Relaxed structures from a DFT study of these cases:
- the reaction Cu* + Cl* + Hdmae(g) → Cu(dmae)* + HCl(g) (dmae = 2-dimethylaminoethoxide) at a top Cu atom (originally bonded to 3 Cl) on CuCl(110)
- the reaction Cu(dmae)* → Cu vacancy + Cu(dmae)(g) (dmae = 2-dimethylaminoethoxide) at a top Cu atom (originally bonded to 3 Cl) on CuCl(110)
- the reaction Cu* + Cl* → Cu vacancy + CuCl(g) at a top Cu atom (originally bonded to 3 Cl) on CuCl(110)
- the reaction Cu* + Cl* + Hdmae(g) → Cu vacancy + Cu(dmae)(g) + HCl(g) (dmae = 2-dimethylaminoethoxide) at a top Cu atom (originally bonded to 3 Cl) on CuCl(110)
- the etch reaction CuCl(s) + Hdmae(g) → Cu(dmae)(g) + HCl(g) (dmae = 2-dimethylaminoethoxide) of bulk CuCl (F-43m)
- a top Cu atom (originally bonded to 3 Cl) carrying 1 dmae (the surface has 1 Cl fewer; dmae = 2-dimethylaminoethoxide) on CuCl(110)

They can include metastable forms and reference structures, such as a clean host or a free molecule. Learned potentials proposed many of the starting structures, and made any amorphous part.

A slab (C4Cl39Cu40H10NO), relaxed in r2SCAN+rVV10 with the first 32 atoms held:
95
Lattice="13.0353 0 0 -4.3451 12.2898 0 0 0 27.5" pbc="T T F"
Cl 12.092 0.632 6
Cl 7.573 3.756 6.148
Cl -0.889 9.803 6.06
Cl 0.627 3.82 6.333
Cl 3.107 6.953 6.313
Cl 5.099 0.715 6.448
Cl 9.608 7.147 6.45
Cl 5.309 10.296 6.463
Cu 8.016 5.711 7.099
Cu 1.366 5.764 7.077
Cu 10.294 0.225 7.222
Cu 11.758 2.483 7.181
Cu 5.871 2.699 7.224
Cu 3.611 8.974 7.188
Cu -2.691 9.455 7.328
Cu -1.094 11.67 7.266
Cu 2.145 3.43 7.918
Cu 6.045 8.844 7.964
Cu 6.531 0.424 8.143
Cu -1.965 7.074 8.071
Cl 1.945 0.923 8.221
Cl 4.275 4.064 8.2
Cu 4.342 6.754 8.201
Cu 12.612 0.35 8.257
Cu 8.169 3.28 8.26
Cl 10.572 4.003 8.264
Cu -0.366 9.421 8.283
Cl 8.449 10.142 8.255
Cl 1.986 10.181 8.281
Cl 8.697 0.835 8.622
Cl 6.624 6.789 8.587
Cl 0.17 7.002 8.607
Cu 11.808 2.798 9.711
Cu 5.584 2.924 9.712
Cu 3.315 9.005 9.7
Cu -3.193 9.338 9.852
Cu -1.176 12.229 9.858
Cl 0.993 3.755 10.031
Cl 5.421 9.942 10.124
Cl 5.356 0.708 10.235
Cl 9.865 6.984 10.179
Cl 3.248 6.824 10.292
Cl 11.832 0.638 10.37
Cl 7.629 3.787 10.398
Cl -1.051 9.986 10.389
Cu 1.084 5.945 10.705
Cu 7.869 6.045 10.76
Cu 5.246 12.135 10.756
Cl 4.356 3.755 11.789
Cl 2.175 0.872 11.905
Cl 11.131 3.87 11.9
Cl 2.293 9.96 11.873
Cl 8.622 10.007 11.934
Cu 1.941 3.485 12.084
Cl 6.362 7.034 12.191
Cl -0.178 7.064 12.247
Cu 6.275 9.489 12.176
Cu 10.538 6.295 12.277
Cu 0.112 0.246 12.415
Cl 8.39 0.836 12.365
Cu 1.709 12.117 12.422
Cu 9.067 4.082 12.509
Cu 3.802 5.8 12.49
Cu 0.188 9.761 12.552
Cu 1.383 5.734 13.226
Cu 8.216 6.363 13.249
Cu 9.68 8.574 13.227
Cu -0.562 2.586 13.289
Cu 3.941 9.373 13.254
Cu 5.363 11.602 13.268
Cu -0.707 11.989 13.348
Cu 5.524 4.267 13.556
O 7.649 4.295 13.746
Cl 11.672 0.633 14.028
Cl 3.046 7.223 14
Cl -1.471 9.992 13.999
Cl 5.208 1.058 14.065
Cl 1.156 3.719 14.199
Cl 5.765 9.749 14.446
Cl 9.994 6.833 14.537
H 8.608 3.027 15.1
C 7.996 3.937 15.087
H 6.884 6.291 15.401
N 5.64 4.587 15.529
H 8.589 4.737 15.544
H 5.16 6.63 15.613
H 6.376 2.654 15.714
H 4.136 3.167 15.912
C 6.735 3.666 15.903
H 3.593 4.857 15.908
C 5.973 5.97 15.909
C 4.395 4.183 16.207
H 6.96 3.758 16.977
H 6.129 6.04 16.994
H 4.518 4.227 17.298

A slab (C4Cl39Cu40H10NO), relaxed in r2SCAN+rVV10 with the first 32 atoms held:
95
Lattice="13.0353 0 0 -4.3451 12.2898 0 0 0 27.5" pbc="T T F"
Cl 12.092 0.632 6
Cl 7.573 3.756 6.148
Cl -0.889 9.803 6.06
Cl 0.627 3.82 6.333
Cl 3.107 6.953 6.313
Cl 5.099 0.715 6.448
Cl 9.608 7.147 6.45
Cl 5.309 10.296 6.463
Cu 8.016 5.711 7.099
Cu 1.366 5.764 7.077
Cu 10.294 0.225 7.222
Cu 11.758 2.483 7.181
Cu 5.871 2.699 7.224
Cu 3.611 8.974 7.188
Cu -2.691 9.455 7.328
Cu -1.094 11.67 7.266
Cu 2.145 3.43 7.918
Cu 6.045 8.844 7.964
Cu 6.531 0.424 8.143
Cu -1.965 7.074 8.071
Cl 1.945 0.923 8.221
Cl 4.275 4.064 8.2
Cu 4.342 6.754 8.201
Cu 12.612 0.35 8.257
Cu 8.169 3.28 8.26
Cl 10.572 4.003 8.264
Cu -0.366 9.421 8.283
Cl 8.449 10.142 8.255
Cl 1.986 10.181 8.281
Cl 8.697 0.835 8.622
Cl 6.624 6.789 8.587
Cl 0.17 7.002 8.607
Cu 11.802 2.794 9.713
Cu 5.559 2.869 9.692
Cu 3.255 8.991 9.732
Cu 3.283 0.037 9.844
Cu -3.235 9.292 9.865
Cl 0.976 3.73 10.037
Cl 5.388 9.924 10.149
Cl 9.848 6.981 10.205
Cl 5.457 0.688 10.286
Cl 3.255 6.792 10.271
Cl 11.81 0.64 10.356
Cl 7.588 3.851 10.355
Cl -1.096 10.032 10.358
Cu 1.134 5.911 10.703
Cu 7.848 6.102 10.835
Cu 5.001 12.046 10.764
Cl 4.402 3.764 11.814
Cl 2.156 0.885 11.879
Cl 11.055 3.861 11.913
Cl 2.073 9.79 11.857
Cl 8.593 10.016 11.922
Cu 2.098 3.622 12.057
Cl 6.289 7.054 12.206
Cu 6.247 9.504 12.229
Cu 0.069 0.143 12.334
Cl 8.692 1.217 12.343
Cu 10.369 6.101 12.307
Cl -0.207 6.906 12.262
Cu 4.026 5.904 12.433
Cu -0.268 9.168 12.413
Cu 2.803 11.857 12.388
Cu 8.912 3.912 12.473
Cu 3.98 0.309 12.918
Cu 1.616 5.829 13.243
Cu 3.807 9.546 13.201
Cu 5.317 11.689 13.249
Cu -0.684 2.516 13.279
Cu -2.823 9.242 13.276
Cu 8.03 6.094 13.396
O 5.735 0.407 13.621
Cu 4.716 2.618 13.629
Cl 7.342 4.043 14.017
Cl 11.731 0.552 14.065
Cl 1.029 3.772 14.053
Cl 3.202 7.197 14.054
Cl -1.108 10.385 14.07
Cl 9.774 7.218 14.201
Cl 5.615 9.817 14.442
C 5.91 0.131 15.002
H 2.565 11.995 15.17
H 0.843 11.671 15.347
H 3.305 0.563 15.365
N 4.625 2.212 15.556
H 6.695 2.026 15.653
H 2.532 2.111 15.729
C 5.828 1.394 15.85
C 3.397 1.485 15.938
H 5.587 4.016 16.077
H 3.812 4.077 16.094
C 4.683 3.467 16.334
H 5.831 1.119 16.916
H 3.424 1.241 17.008
H 4.685 3.247 17.409

A slab (C4Cl39Cu40H10NO), relaxed in r2SCAN+rVV10 with the first 32 atoms held:
95
Lattice="13.0353 0 0 -4.3451 12.2898 0 0 0 27.5" pbc="T T F"
Cl 12.092 0.632 6
Cl 7.573 3.756 6.148
Cl -0.889 9.803 6.06
Cl 0.627 3.82 6.333
Cl 3.107 6.953 6.313
Cl 5.099 0.715 6.448
Cl 9.608 7.147 6.45
Cl 5.309 10.296 6.463
Cu 8.016 5.711 7.099
Cu 1.366 5.764 7.077
Cu 10.294 0.225 7.222
Cu 11.758 2.483 7.181
Cu 5.871 2.699 7.224
Cu 3.611 8.974 7.188
Cu -2.691 9.455 7.328
Cu -1.094 11.67 7.266
Cu 2.145 3.43 7.918
Cu 6.045 8.844 7.964
Cu 6.531 0.424 8.143
Cu -1.965 7.074 8.071
Cl 1.945 0.923 8.221
Cl 4.275 4.064 8.2
Cu 4.342 6.754 8.201
Cu 12.612 0.35 8.257
Cu 8.169 3.28 8.26
Cl 10.572 4.003 8.264
Cu -0.366 9.421 8.283
Cl 8.449 10.142 8.255
Cl 1.986 10.181 8.281
Cl 8.697 0.835 8.622
Cl 6.624 6.789 8.587
Cl 0.17 7.002 8.607
Cu 11.76 2.771 9.714
Cu 5.604 3.012 9.741
Cu 3.296 9.071 9.749
Cu -1.237 12.156 9.844
Cu -3.234 9.274 9.856
Cl 0.954 3.727 10.029
Cl 5.306 0.745 10.169
Cl 9.845 6.938 10.169
Cl 5.455 9.875 10.167
Cl 3.255 6.859 10.272
Cl 11.88 0.628 10.39
Cl 7.65 3.783 10.407
Cl -1.077 9.95 10.386
Cu 1.127 5.913 10.671
Cu 5.309 12.079 10.696
Cu 8.056 5.924 11.194
Cl 4.291 3.749 11.83
Cl 2.244 0.826 11.921
Cl 2.266 10.077 11.916
Cl 11.053 3.87 11.982
Cl 8.636 9.923 11.992
Cu 1.87 3.497 12.08
Cu 6.166 0.205 12.21
Cl -0.119 7.082 12.179
Cu 6.296 9.363 12.216
Cl 8.494 0.842 12.306
Cu 10.403 6.235 12.277
Cl 6.39 6.906 12.343
Cu 3.88 5.861 12.396
Cu 0.178 0.272 12.45
Cu 0.164 9.55 12.504
Cu 9.04 4.007 12.792
Cu 5.959 2.789 12.992
Cu 1.451 5.782 13.195
Cu 3.919 9.367 13.23
Cu 5.395 11.547 13.219
Cu -0.582 11.942 13.247
Cu -0.534 2.604 13.309
Cu 9.745 8.526 13.267
Cu 8.19 6.343 13.702
O 7.48 3.761 13.781
Cl 11.688 0.627 14.003
Cl 3.104 7.22 13.97
Cl -1.392 10.009 14.02
Cl 5.348 0.908 14.193
Cl 1.157 3.777 14.201
Cl 10.372 6.808 14.481
Cl 5.742 9.734 14.46
H 5.613 5.152 14.791
C 7.551 3.481 15.176
H 8.209 2.625 15.378
H 5.509 6.81 15.382
H 6.549 3.194 15.514
C 5.931 5.828 15.585
N 7.397 5.939 15.607
H 9.115 4.795 15.894
C 8.034 4.663 15.998
H 7.375 7.938 16.255
H 5.549 5.468 16.55
C 7.771 6.976 16.581
H 8.854 7.044 16.655
H 7.825 4.446 17.057
H 7.361 6.739 17.572

A slab (C4Cl39Cu40H10NO), relaxed in r2SCAN+rVV10 with the first 32 atoms held:
95
Lattice="13.0353 0 0 -4.3451 12.2898 0 0 0 27.5" pbc="T T F"
Cl 12.092 0.632 6
Cl 7.573 3.756 6.148
Cl -0.889 9.803 6.06
Cl 0.627 3.82 6.333
Cl 3.107 6.953 6.313
Cl 5.099 0.715 6.448
Cl 9.608 7.147 6.45
Cl 5.309 10.296 6.463
Cu 8.016 5.711 7.099
Cu 1.366 5.764 7.077
Cu 10.294 0.225 7.222
Cu 11.758 2.483 7.181
Cu 5.871 2.699 7.224
Cu 3.611 8.974 7.188
Cu -2.691 9.455 7.328
Cu -1.094 11.67 7.266
Cu 2.145 3.43 7.918
Cu 6.045 8.844 7.964
Cu 6.531 0.424 8.143
Cu -1.965 7.074 8.071
Cl 1.945 0.923 8.221
Cl 4.275 4.064 8.2
Cu 4.342 6.754 8.201
Cu 12.612 0.35 8.257
Cu 8.169 3.28 8.26
Cl 10.572 4.003 8.264
Cu -0.366 9.421 8.283
Cl 8.449 10.142 8.255
Cl 1.986 10.181 8.281
Cl 8.697 0.835 8.622
Cl 6.624 6.789 8.587
Cl 0.17 7.002 8.607
Cu 11.787 2.774 9.712
Cu 5.543 2.876 9.706
Cu 3.238 8.953 9.711
Cu 3.278 0.075 9.867
Cu -3.219 9.333 9.862
Cl 0.997 3.722 10.031
Cl 5.36 9.941 10.139
Cl 9.869 6.995 10.186
Cl 5.456 0.694 10.259
Cl 3.253 6.78 10.289
Cl 11.828 0.619 10.362
Cl 7.58 3.869 10.359
Cl -1.094 10.041 10.358
Cu 1.098 5.899 10.716
Cu 7.843 6.128 10.773
Cu 5.013 12.064 10.782
Cl 4.344 3.736 11.79
Cl 2.115 9.865 11.824
Cl 11.14 3.915 11.873
Cl 8.58 9.992 11.943
Cl 2.245 0.852 11.958
Cu 1.941 3.498 12.087
Cl 6.327 7.076 12.225
Cu 6.231 9.568 12.205
Cu 0.131 0.258 12.324
Cl 8.748 1.285 12.33
Cu 10.502 6.319 12.295
Cl -0.171 7.012 12.257
Cu 9.031 4.124 12.401
Cu 3.938 5.84 12.486
Cu -0.051 9.432 12.453
Cu 2.849 11.936 12.468
Cu -0.6 2.587 13.241
Cu 1.526 5.775 13.25
Cu 3.822 9.609 13.207
Cu -0.647 11.865 13.236
Cu 8.183 6.378 13.265
Cu 9.669 8.585 13.255
Cu 5.357 11.755 13.268
Cu 5.543 4.17 13.534
O 7.651 4.32 13.713
Cl 5.59 0.471 13.895
Cl 11.76 0.611 14.033
Cl 3.119 7.254 13.988
Cl -1.524 9.958 14.044
Cl 1.108 3.753 14.17
Cl 5.635 9.85 14.436
Cl 9.971 6.809 14.547
H 8.769 3.084 14.978
C 8.034 3.897 15.026
H 6.566 2.375 15.446
N 5.63 4.226 15.528
H 8.505 4.728 15.563
H 6.668 6.065 15.598
H 4.296 2.61 15.711
C 6.817 3.383 15.783
H 3.564 4.216 15.906
H 4.924 6.173 15.868
C 4.437 3.606 16.132
C 5.813 5.58 16.074
H 7.037 3.346 16.86
H 4.552 3.527 17.221
H 5.983 5.538 17.158

A molecule (C4CuH10NO), relaxed in r2SCAN+rVV10:
17
C4CuH10NO
Cu 0.232 1.835 0.982
O -1.296 2.314 0.059
C -1.477 1.178 -0.721
C -0.98 -0.133 -0.065
N 0.45 -0.069 0.374
C 0.748 -1.159 1.307
C 1.347 -0.148 -0.788
H -0.998 1.276 -1.715
H -2.55 1.006 -0.92
H -1.112 -0.986 -0.749
H -1.57 -0.31 0.837
H 1.787 -1.088 1.629
H 0.1 -1.079 2.178
H 0.59 -2.139 0.835
H 2.381 -0.067 -0.454
H 1.214 -1.102 -1.317
H 1.132 0.67 -1.473
